First-principles data

Crystal; System; Method; Remark; IE_v [eV]; Adiabatic ionisation energy [eV]
gaseous VOCl2; name: dichlorooxovanadium; ωB97M-V//ωB97X-D3(BJ); "not checked against measurements; unsure, as CCSD(T) disagrees"; 10.49; 10.12